Calculated properties

We ran PBEsol+DMFT on Ti2NbWN2 (space group P4mm) and found that its largest screened d-shell local moment in the paramagnetic phase is 0.204 μ_B, its max. d-shell μ<sub>inst</sub> is 1.643 μ_B and its quasiparticle mass enhancement is 1.177.
We ran PBEsol+DMFT on TiZn2Ge (space group P4/mmm) and found that its largest screened d-shell local moment in the paramagnetic phase is 0.149 μ_B, its max. d-shell μ<sub>inst</sub> is 1.698 μ_B and its quasiparticle mass enhancement is 1.157.
We ran PBEsol+DMFT on inverse Heusler AlCoTi<sub>2</sub> and found that its largest screened d-shell local moment in the paramagnetic phase is 1.150 μ_B and its max. d-shell μ<sub>inst</sub> is 1.923 μ_B.
When NiTe (nickel(II) telluride) (space group R-3m) is calculated with PBEsol+DMFT, the largest screened d-shell local moment in the paramagnetic phase is 0.059 μ_B, the max. d-shell μ<sub>inst</sub> is 0.980 μ_B and the quasiparticle mass enhancement is 1.231.
When Al<sub>2</sub>GeMn<sub>2</sub> (space group P-3m1) is calculated with PBEsol+DMFT, the largest screened d-shell local moment in the paramagnetic phase is 1.879 μ_B, the max. d-shell μ<sub>inst</sub> is 2.589 μ_B and the quasiparticle mass enhancement is 4.038.
We ran PBEsol+DMFT on TiIrBi (space group F-43m) and found that its largest screened d-shell local moment in the paramagnetic phase is 0.000 μ_B and its max. d-shell μ<sub>inst</sub> is 1.577 μ_B.
When HfTaV (space group Imma) is calculated with PBEsol+DMFT, the largest screened d-shell local moment in the paramagnetic phase is 0.636 μ_B, the max. d-shell μ<sub>inst</sub> is 1.975 μ_B and the quasiparticle mass enhancement is 1.283.
We ran PBEsol+DMFT on Co<sub>2</sub>Mo (space group Cmcm) (at 15 gigapascals) and found that its largest screened d-shell local moment in the paramagnetic phase is 0.232 μ_B, its max. d-shell μ<sub>inst</sub> is 1.746 μ_B and its quasiparticle mass enhancement is 1.440.
When Ir<sub>5</sub>Mo (space group Cmmm) (at 8 gigapascals) is calculated with PBEsol+DMFT, the largest screened d-shell local moment in the paramagnetic phase is 0.129 μ_B, the max. d-shell μ<sub>inst</sub> is 1.743 μ_B and the quasiparticle mass enhancement is 1.024.
When FeO<sub>6</sub>Sr<sub>2</sub>Y (space group Fm-3m) is calculated with PBEsol+DMFT (remark: not the ground state), the largest screened d-shell local moment in the paramagnetic phase is 2.891 μ_B and the max. d-shell μ<sub>inst</sub> is 3.149 μ_B.
When Rh2AgZn3 (space group Cmmm) is calculated with PBEsol+DMFT, the largest screened d-shell local moment in the paramagnetic phase is 0.000 μ_B, the max. d-shell μ<sub>inst</sub> is 1.029 μ_B and the quasiparticle mass enhancement is 1.066.
When RbRhSe<sub>2</sub> (space group R3m) is calculated with PBEsol+DMFT, the largest screened d-shell local moment in the paramagnetic phase is 0.000 μ_B and the max. d-shell μ<sub>inst</sub> is 1.167 μ_B.